## Ni5FeSn2 (space group Amm2), at 15 GPa
DFT-PBEsol results
average volume per atom: 12 A^3/atom